| formula | case | theory | remark | result |
|---|---|---|---|---|
| gas-phase reaction AlMe2Cl(NH2Me) → AlMe2Cl + MeNH2 | - | ωB97M-V//PBE0-D3(BJ) | this method missed its lab check | bond dissociation enthalpy at 298 K 127.4 kJ mol⁻¹; Gibbs free energy of reaction at 298 K and 1 bar 79 kJ mol⁻¹; Gibbs free energy of reaction at 500 K and 1 bar 46 kJ mol⁻¹; Gibbs free energy of reaction at 700 K and 1 bar 14 kJ mol⁻¹ |
| gas-phase reaction Si(iBu)(NMe2)3 → Si(NMe2)3 + iBu | - | r2SCAN-D4//PBE0-D3(BJ) | - | bond dissociation enthalpy at 298 K 332.8 kJ mol⁻¹ |
| gas-phase reaction BiH2(OH) → BiH2 + OH | - | ωB97M(2)//PBE0-D3(BJ) | not checked against measurements | bond dissociation enthalpy at 298 K 283.6 kJ mol⁻¹ |
| the gas-phase reaction Ti(vinyl)(NMe2)3 → Ti(NMe2)3 + vinyl | - | ωB97M-V//PBE0-D3(BJ) | not checked against measurements | bond dissociation enthalpy at 298 K 301.8 kJ mol⁻¹; Gibbs free energy of reaction at 298 K and 1 bar 250 kJ mol⁻¹; Gibbs free energy of reaction at 500 K and 1 bar 215 kJ mol⁻¹; Gibbs free energy of reaction at 700 K and 1 bar 180 kJ mol⁻¹ |
| gas-phase reaction ZnMe(vinyl) → ZnMe + vinyl | - | ωB97M-V//PBE0-D3(BJ) | not checked against measurements | bond dissociation enthalpy at 298 K 339.7 kJ mol⁻¹; Gibbs free energy of reaction at 298 K and 1 bar 294 kJ mol⁻¹; Gibbs free energy of reaction at 500 K and 1 bar 261 kJ mol⁻¹; Gibbs free energy of reaction at 700 K and 1 bar 229 kJ mol⁻¹ |
| gas-phase reaction Zn(NH2)(NMe2) → Zn(NMe2) + NH2 | - | ωB97M(2)//PBE0-D3(BJ) | not checked against measurements | bond dissociation enthalpy at 298 K 362.6 kJ mol⁻¹ |
| gas-phase reaction Si(OEt)4 → Si(OEt)3 + OEt | - | ωB97M-V//PBE0-D3(BJ) | not checked against measurements | bond dissociation enthalpy at 298 K 524.2 kJ mol⁻¹; Gibbs free energy of reaction at 298 K and 1 bar 456 kJ mol⁻¹; Gibbs free energy of reaction at 500 K and 1 bar 408 kJ mol⁻¹; Gibbs free energy of reaction at 700 K and 1 bar 360 kJ mol⁻¹ |
| gas-phase reaction SiMe3Br → SiMe3 + Br | - | CCSD(T)//PBE0-D3(BJ) | - | bond dissociation enthalpy at 298 K 419.8 kJ mol⁻¹ |
| gas-phase reaction Sc(dmp)3 → Sc(dmp)2 + dmp | dmp: 3-dimethylaminopropyl | ωB97M-V//PBE0-D3(BJ) | not checked against measurements; the functionals disagree widely | bond dissociation enthalpy at 298 K 335.6 kJ mol⁻¹; Gibbs free energy of reaction at 298 K and 1 bar 262 kJ mol⁻¹; Gibbs free energy of reaction at 500 K and 1 bar 211 kJ mol⁻¹; Gibbs free energy of reaction at 700 K and 1 bar 162 kJ mol⁻¹ |
| the gas-phase reaction Pd(Me-amd)2 → Pd(Me-amd) + Me-amd | Me-amd: N,N'-dimethylacetamidinato | PBE0-D3(BJ) | not checked against measurements | bond dissociation enthalpy at 298 K 325.6 kJ mol⁻¹; ΔrS(298 K, 1 bar) 222 J/(mol K) |
| gas-phase reaction MoO → Mo + O | - | ωB97M-V//PBE0-D3(BJ) | not checked against measurements | bond dissociation enthalpy at 298 K 499.1 kJ mol⁻¹; Gibbs free energy of reaction at 298 K and 1 bar 469 kJ mol⁻¹; Gibbs free energy of reaction at 500 K and 1 bar 449 kJ mol⁻¹; Gibbs free energy of reaction at 700 K and 1 bar 428 kJ mol⁻¹ |
| gas-phase reaction SiCl3I → SiCl3 + I | - | PBE0-D3(BJ) | - | bond dissociation enthalpy at 298 K 292.5 kJ mol⁻¹; ΔrS(298 K, 1 bar) 138 J/(mol K) |
| gas-phase reaction W(iBu)F5 → WF5 + iBu | - | CCSD(T)//PBE0-D3(BJ) | - | bond dissociation enthalpy at 298 K 194.8 kJ mol⁻¹ |
| gas-phase reaction SiI → Si + I | - | ωB97M-V//PBE0-D3(BJ) | - | bond dissociation enthalpy at 298 K 291.0 kJ mol⁻¹; Gibbs free energy of reaction at 298 K and 1 bar 263 kJ mol⁻¹; Gibbs free energy of reaction at 500 K and 1 bar 243 kJ mol⁻¹; Gibbs free energy of reaction at 700 K and 1 bar 224 kJ mol⁻¹ |
| gas-phase reaction WF5(NH2) → WF5 + NH2 | - | PBE0-D3(BJ) | not checked against measurements | bond dissociation enthalpy at 298 K 326.3 kJ mol⁻¹; ΔrS(298 K, 1 bar) 181 J/(mol K) |
| gas-phase reaction Mo(NtBu)2(OEt)2 → Mo(NtBu)2(OEt) + OEt | - | ωB97M(2)//PBE0-D3(BJ) | not checked against measurements | bond dissociation enthalpy at 298 K 388.2 kJ mol⁻¹ |
| gas-phase reaction GeF4(PMe3) → GeF4 + PMe3 | - | PBE0-D3(BJ) | not checked against measurements | bond dissociation enthalpy at 298 K 85.5 kJ mol⁻¹; ΔrS(298 K, 1 bar) 150 J/(mol K) |
| gas-phase reaction Zr(NMe2)3(O2CH) → Zr(NMe2)3 + O2CH | - | ωB97M-V//PBE0-D3(BJ) | not checked against measurements; the functionals disagree widely | bond dissociation enthalpy at 298 K 558.0 kJ mol⁻¹; Gibbs free energy of reaction at 298 K and 1 bar 506 kJ mol⁻¹; Gibbs free energy of reaction at 500 K and 1 bar 469 kJ mol⁻¹; Gibbs free energy of reaction at 700 K and 1 bar 432 kJ mol⁻¹ |
| gas-phase reaction TaCl(NH2)4 → TaCl(NH2)3 + NH2 | - | PBE0-D3(BJ) | not checked against measurements | bond dissociation enthalpy at 298 K 351.0 kJ mol⁻¹; ΔrS(298 K, 1 bar) 181 J/(mol K) |
| gas-phase reaction ZnMe(SH) → ZnMe + SH | - | ωB97M(2)//PBE0-D3(BJ) | not checked against measurements | bond dissociation enthalpy at 298 K 365.7 kJ mol⁻¹ |
| the gas-phase reaction LaF2 → LaF + F | - | ωB97M(2)//PBE0-D3(BJ) | not checked against measurements | bond dissociation enthalpy at 298 K 640.4 kJ mol⁻¹ |
| gas-phase reaction YCl3(thf) → YCl3 + THF | thf: tetrahydrofuran | ωB97M(2)//PBE0-D3(BJ) | not checked against measurements | bond dissociation enthalpy at 298 K 154.5 kJ mol⁻¹ |
| gas-phase reaction GaCl2(NHiPr) → GaCl2 + NHiPr | - | CCSD(T)//PBE0-D3(BJ) | not checked against measurements | bond dissociation enthalpy at 298 K 351.3 kJ mol⁻¹ |
| gas-phase reaction Li(NEt2) → Li + NEt2 | - | PBE0-D3(BJ) | not checked against measurements | bond dissociation enthalpy at 298 K 229.2 kJ mol⁻¹; ΔrS(298 K, 1 bar) 121 J/(mol K) |